We ran optB88-vdW on Ag10CuPd7 in P1, triclinic (far configuration) (remark: doubtful: it includes the strain energy of another functional's geometry) and found that its defect pairing energy (negative when pairing is favourable) is 0.089 eV. When Al2Ru3Ti in P4/mmm, tetragonal is calculated with DFT (PBEsol), the D(E) averaged from about 0.4 eV below to about 0.4 eV above EF is 0.631 states/eV per atom. We ran r²SCAN+D3(BJ) on Ta substituting for Zr (site 2 of 2) in MoS8WZr2 in Pm, monoclinic (1/8 substitution) and found that its D(E) averaged from about 0.4 eV below to about 0.4 eV above EF is 0.509 states/eV per atom. We ran DFT-LDA on CuGeHfSi (100) in P4/nmm, tetragonal (film thickness 11.1 Å) and found that its D(E) averaged from about 0.2 eV below to about 0.2 eV above EF is 0.451 states/eV per atom. We ran r2SCAN meta-GGA on CRh2RuY in Cmmm, orthorhombic and found that its length of lattice vector a is 5.881 Å, its b-axis lattice constant is 5.889 Å and its unit-cell edge length c is 4.113 Å. When In substituting for Cd in Cd2HgS2Te in I-4m2 (1 in 10) is calculated with HSE06 hybrid DFT, the calculated max. energy gap near EF is 0.818 eV and the calculated HOMO-LUMO energy gap ΔEHL is 0.000 eV. When AcBLi2S4 in I-42m, tetragonal is calculated with MS0 (remark: doubtful: it includes the strain energy of another functional's geometry), the formation energy is -1.49 eV/atom. We ran HSE06 hybrid DFT on Ba2CdP2 in Cmc21, orthorhombic and found that its calculated direct gap Eg,dir is 1.306 eV. When GeO4Rh in Cmmm, orthorhombic is calculated with WC (remark: doubtful: it includes the strain energy of another functional's geometry), the formation energy is -1.19 eV/atom. When Al substituting for Pt in PtTe in R-3m, rhombohedral (1/14 substitution) is calculated with rVV10, the energy of substitution is 0.27 eV. When CoIn4 in Pm-3m, cubic is calculated with DFT (PBEsol), the cell volume per atom is 23.8 Å3/atom. We ran r2SCAN meta-GGA on Zr6C3O2 in C2/m and found that its shortest nearest-neighbor distance is 2.240 Å.